DFT results

revPBE+D3(BJ) gives rock-salt LaTe (space group Fm-3m) a density of electronic states g(E) within roughly 0.2 eV on either side of the Fermi level of 0.578 states/eV per atom and an average electron speed at the Fermi level of 8.206 10⁵ m/s.
PBE+D2 predicts that a rutile-type ruthenium(IV) oxide(001) slab (film 4.6 angstroms in thickness) has a density of electronic states g(E) within roughly 0.2 eV on either side of the Fermi level of 0.658 states/eV per atom.
DFT-LDA predicts that AgAl3 (space group C2/m) has a density of electronic states g(E) within roughly 0.2 eV on either side of the Fermi level of 0.320 states/eV per atom.
DFT (PBEsol) predicts that a W2GeSi3(010) slab (space group Amm2, No. 38) (film 9.1 angstroms in thickness) has a density of electronic states g(E) within roughly 0.2 eV on either side of the Fermi level of 0.531 states/eV per atom.
DFT-LDA gives the (001) surface of W4Mo3 (space group I4/mmm) (11.0 Å film) (remark: doubtful) a density of electronic states g(E) within roughly 0.2 eV on either side of the Fermi level of 0.866 states/eV per atom.
DFT-LDA gives TiMo (space group Cmmm, No. 65) a density of electronic states g(E) within roughly 0.2 eV on either side of the Fermi level of 1.057 states/eV per atom and an average electron speed at the Fermi level of 4.914 10⁵ m/s.
DFT-LDA predicts that a rocksalt scandium nitride(001) slab (film 6.7 angstroms in thickness) has a density of electronic states g(E) within roughly 0.2 eV on either side of the Fermi level of 0.022 states/eV per atom.
DFT (PBEsol) gives a CaBi2(001) slab (space group Cmcm, No. 63) (film 11.3 angstroms in thickness) a density of electronic states g(E) within roughly 0.2 eV on either side of the Fermi level of 0.617 states/eV per atom.
r2SCAN+rVV10 gives Ni2Cu5 (space group C2/m, No. 12) a density of electronic states g(E) within roughly 0.2 eV on either side of the Fermi level of 0.494 states/eV per atom.
DFT (PBE) predicts that a ScBN2(001) slab (space group C2/m, No. 12) (film 4.9 angstroms in thickness) has a density of electronic states g(E) within roughly 0.2 eV on either side of the Fermi level of 0.151 states/eV per atom.
DFT (PBE) gives a LaMn2Si2(101) slab (space group I4/mmm, No. 139) (film 7.4 angstroms in thickness) a density of electronic states g(E) within roughly 0.2 eV on either side of the Fermi level of 0.802 states/eV per atom, a spin polarization near the Fermi level of -6.51 % and a maximum atom-resolved spin moment of 2.769 μB.
revPBE gives a rocksalt titanium carbide(001) slab (film 8.6 angstroms in thickness) a density of electronic states g(E) within roughly 0.2 eV on either side of the Fermi level of 0.177 states/eV per atom.
r2SCAN+rVV10 gives a PtNiSi2(100) slab (space group Pmn2_1, No. 31) (film 5.2 angstroms in thickness) a density of electronic states g(E) within roughly 0.2 eV on either side of the Fermi level of 0.419 states/eV per atom.
DFT (PBE) gives a B27 titanium monosilicide(010) slab (film 9.1 angstroms in thickness) a density of electronic states g(E) within roughly 0.2 eV on either side of the Fermi level of 0.585 states/eV per atom.
PBEsol+D3(BJ) gives AuAlGa (space group F-43m, No. 216) a density of electronic states g(E) within roughly 0.2 eV on either side of the Fermi level of 0.290 states/eV per atom and an average electron speed at the Fermi level of 11.59 10⁵ m/s.
DFT (PBEsol) gives a HfPdBi(110) slab (space group I4mm, No. 107) (film 14.3 angstroms in thickness) a density of electronic states g(E) within roughly 0.2 eV on either side of the Fermi level of 0.727 states/eV per atom.
r2SCAN meta-GGA predicts that calcium diazenide (space group I4/mmm, No. 139) has a density of electronic states g(E) within roughly 0.2 eV on either side of the Fermi level of 0.437 states/eV per atom and an average electron speed at the Fermi level of 5.554 10⁵ m/s.
WC gives antifluorite diiridium phosphide a density of electronic states g(E) within roughly 0.2 eV on either side of the Fermi level of 0.312 states/eV per atom and an average electron speed at the Fermi level of 9.623 10⁵ m/s.
DFT (PBE) gives a PtGa(001) slab (space group P2_13, No. 198) (film 5.0 angstroms in thickness) a density of electronic states g(E) within roughly 0.2 eV on either side of the Fermi level of 0.454 states/eV per atom.
DFT-LDA predicts that a two-dimensional crystal of TaInPI (space group P3m1, No. 156) (1 monolayer) has a density of electronic states g(E) within roughly 0.2 eV on either side of the Fermi level of 0.599 states/eV per atom.
MS2 gives hcp silver (space group P6_3/mmc, No. 194) a density of electronic states g(E) within roughly 0.2 eV on either side of the Fermi level of 0.297 states/eV per atom.
DFT (PBEsol) gives AuCu2Al (space group Pmmm) a density of electronic states g(E) within roughly 0.2 eV on either side of the Fermi level of 0.308 states/eV per atom, an average electron speed at the Fermi level of 9.508 10⁵ m/s, a VRH shear modulus G of 39.37 GPa, a modulus of elasticity (Hill average) of 108.6 GPa, a ν (Hill average) of 0.379 and a longitudinal sound velocity v_l (polycrystalline) of 4.366 km s⁻¹.
DFT (PBE) gives a nickel diarsenide(311) slab (space group Fm-3m, No. 225) (film 8.8 angstroms in thickness) a density of electronic states g(E) within roughly 0.2 eV on either side of the Fermi level of 0.519 states/eV per atom.
PW91 gives a Ni3Sn4(001) slab (space group C2/m, No. 12) (film 5.1 angstroms in thickness) a density of electronic states g(E) within roughly 0.2 eV on either side of the Fermi level of 0.821 states/eV per atom.
DFT (PBEsol) predicts that TaNbAl6 (space group C2/m, No. 12) has a density of electronic states g(E) within roughly 0.2 eV on either side of the Fermi level of 0.140 states/eV per atom.
DFT (PBEsol) predicts that a PtNiGe2(010) slab (space group P2_1/m, No. 11) (film 5.4 angstroms in thickness) has a density of electronic states g(E) within roughly 0.2 eV on either side of the Fermi level of 0.521 states/eV per atom.
RPBE predicts that HfZrCN (space group R3m) has a density of electronic states g(E) within roughly 0.2 eV on either side of the Fermi level of 0.246 states/eV per atom and an average electron speed at the Fermi level of 8.384 10⁵ m/s.
DFT (PBE) gives the (11-20) surface of IrCu (space group P-6m2) (4.0 Å film) a density of electronic states g(E) within roughly 0.2 eV on either side of the Fermi level of 1.096 states/eV per atom.
DFT (PBEsol) predicts that HfVSi (space group P4/nmm, No. 129) has a density of electronic states g(E) within roughly 0.2 eV on either side of the Fermi level of 0.454 states/eV per atom.
DFT (PBEsol) gives a ZrTiSi2(010) slab (space group Pmn2_1, No. 31) (film 20.3 angstroms in thickness) a density of electronic states g(E) within roughly 0.2 eV on either side of the Fermi level of 0.472 states/eV per atom.
DFT (PBEsol) predicts that the (001) surface of Ru (space group Fm-3m) (3.8 Å film) has a density of electronic states g(E) within roughly 0.2 eV on either side of the Fermi level of 1.894 states/eV per atom.
DFT (PBE) predicts that a hcp cobalt(10-10) slab (film 6.5 angstroms in thickness) has a density of electronic states g(E) within roughly 0.2 eV on either side of the Fermi level of 0.994 states/eV per atom, a spin polarization near the Fermi level of -71.44 % and a maximum atom-resolved spin moment of 1.844 μB.